DFT results

bare Co(0001) surface, Cl atom (bonded to 3 Co of the surface; one of 2 alike) of the adsorbed product of the step SiH2Cl* → SiH2* + Cl* (earlier: SiH2Cl2 dissociates at its bond to Cl), adsorbate coverage of 1.19 per nm² | RPBE ΔSCF on r2SCAN+rVV10 geometries (remark: not checked against measurements; the product may have lower forms) | ΔBE(Cl 2p3/2) vs. Cl bonded to Si in SiH2Cl2(g) (adsorbate-free surface work function Φ added): -2.95 eV
clean GaN(10-10) surface, Cl atom (in Cl3Si; bonded to Si; one of 2 alike) of reacted SiCl4 (split into Cl3Si (on Ga and N) and Cl (on Ga)), adsorbate coverage of 1.01 per nm² | HSE06 ΔSCF on r2SCAN+rVV10 geometries (remark: not checked against measurements; other products may be lower) | EB(Cl 2p3/2) − EB(Cl 2p3/2, Cl bonded to Si in SiCl4 gas): -1.78 eV
clean (-111)-oriented monoclinic ZrO2 surface, Cl atom (bonded to Mo; Cl-Mo 2.29 Å) of intact adsorbed MoOCl4, adsorbate coverage of 0.75 per nm² | PBEsol ΔSCF on r2SCAN+rVV10 geometries (remark: not checked against measurements; partly dissociated, with a bond stretched by over 18%; less sure, as electrons probably drifted into a level that the hole pulls down) | EB(Cl 2p3/2) − EB(Cl 2p3/2, Cl bonded to Mo in MoOCl4 gas): -2.19 eV
clean Ge(100)-p(2×2) with buckled dimers, Cl atom (bonded to Ge of the surface) of reacted SiH3Cl (split into SiH3 (on Ge) and Cl (on Ge)), adsorbate coverage of 0.78 per nm² | r2SCAN ΔSCF on r2SCAN+rVV10 geometries (remark: not checked against measurements; other products may be lower) | EB(Cl 2p3/2) − EB(Cl 2p3/2, Cl bonded to Si in SiH3Cl gas): -3.17 eV | initial-state contribution to the Cl 2p3/2 core-level shift relative to Cl bonded to Si in gas-phase SiH3Cl: -0.51 eV | final-state effect on the Cl 2p3/2 core-electron binding energy shift from Cl bonded to Si in gaseous SiH3Cl: -2.66 eV
hydroxylated (001) face of anatase-phase TiO2 bearing 4.7 terminal OH groups per square nanometer, Cl atom (bonded to Mo) of intact adsorbed MoO2Cl2, adsorbate coverage of 0.78 per nm² | PBEsol ΔSCF on r2SCAN+rVV10 geometries (remark: not checked against measurements; the real surface's full reconstruction is left out) | EB(Cl 2p3/2) − EB(Cl 2p3/2, Cl bonded to Mo in MoO2Cl2 gas): -1.65 eV
bare Ru(0001) surface, Cl atom (bonded to Hf, and to Ru of the surface; one of 2 alike) of intact adsorbed HfCp2Cl2, adsorbate coverage of 0.99 per nm² | RPBE ΔSCF on r2SCAN+rVV10 geometries (remark: not checked against measurements; partly dissociated, with a bond stretched by over 18%) | core-level Cl 2p3/2 binding-energy shift (relative to Cl bonded to Hf in gaseous HfCp2Cl2, after adding the adsorbate-free surface's work function): -0.48 eV
clean RuAl(110) surface, Cl atom (bonded to Nb) of intact adsorbed NbCl5, adsorbate coverage of 1.00 per nm² | r2SCAN ΔSCF on r2SCAN+rVV10 geometries (remark: not checked against measurements; at best metastable, as a reacted form is lower; a charge-transfer final state, so the main line may lie higher) | ΔEB(Cl 2p3/2) + Φ(adsorbate-free surface), relative to the average over 5 Cl bonded to Nb in gaseous NbCl5: -3.85 eV | final-state (screening) part of the Cl 2p3/2 shift (relative to Cl bonded to Nb in gaseous NbCl5, a mean over 5 such atoms, after adding the adsorbate-free surface's work function): -1.99 eV
OH-terminated α-Al2O3(0001) with terminal and bridging OH densities of 5.1 and 5.1 nm⁻², respectively, Cl atom (bonded to Al of the surface) of reacted SiMe3Cl (split into C3H9Si (on O) and Cl (on Al)), adsorbate coverage of 0.73 per nm² | HSE06 ΔSCF on r2SCAN+rVV10 geometries (remark: not checked against measurements; other products may be lower) | Cl 2p3/2 binding energy shift relative to Cl bonded to Si in gas-phase trimethylchlorosilane: -0.25 eV
Ir(111), with a quarter layer of O in fcc hollows (2×2), Cl atom (bonded to Ta; Cl-Ta 2.34 Å) of intact adsorbed TaCl5, coverage 0.98 per nm² | r2SCAN ΔSCF on r2SCAN+rVV10 geometries (remark: not checked against measurements; at best metastable, as a reacted form is lower; a bond of the surface opens) | ΔEB(Cl 2p3/2) + Φ(adsorbate-free surface), relative to the average over 5 Cl bonded to Ta in gaseous TaCl5: -2.78 eV | initial-state part of the Cl 2p3/2 shift (relative to Cl bonded to Ta in gaseous TaCl5, a mean over 5 such atoms, after adding the adsorbate-free surface's work function): -1.16 eV | final-state (screening) part of the Cl 2p3/2 shift (relative to Cl bonded to Ta in gaseous TaCl5, a mean over 5 such atoms, after adding the adsorbate-free surface's work function): -1.62 eV
bare NiSi(010), in the setting Pnma, whose b is the shortest axis, Cl atom (in Cl3Ta; bonded to Ta) of reacted TaCl5 (split into Cl3Ta (on Ni and Si) and 2 × Cl (on Si)), coverage 0.89 per nm² | PBEsol ΔSCF on r2SCAN+rVV10 geometries (remark: not checked against measurements; the thin slab distorts; the surface is metastable, as it has a lower form; other products may be lower) | ΔEB(Cl 2p3/2) + Φ(adsorbate-free surface), relative to the average over 5 Cl bonded to Ta in gaseous TaCl5: -2.42 eV
(100)-oriented Si0.5Ge0.5 with a bare surface (tilted dimers, p(2×2) superstructure), Cl atom (bonded to Mo, and to Si of the surface) of intact adsorbed MoO2Cl2, adsorbate coverage of 0.82 per nm² | PBEsol ΔSCF on r2SCAN+rVV10 geometries (remark: not checked against measurements; one random arrangement of the alloy; at best metastable, as a reacted form is lower; less sure, as electrons probably drifted into a level that the hole pulls down) | EB(Cl 2p3/2) − EB(Cl 2p3/2, Cl bonded to Mo in MoO2Cl2 gas): -2.13 eV
bare β-Ga2O3 (010) surface, Cl atom (bonded to Hf, and to Ga of the surface) of intact adsorbed HfCl4, adsorbate coverage of 0.73 per nm² | PBEsol ΔSCF on r2SCAN+rVV10 geometries (remark: not checked against measurements; the surface is metastable, as it has a lower form; at best metastable, as a reacted form is lower; a bond of the surface opens) | EB(Cl 2p3/2) − EB(Cl 2p3/2, Cl bonded to Hf in HfCl4 gas): -0.87 eV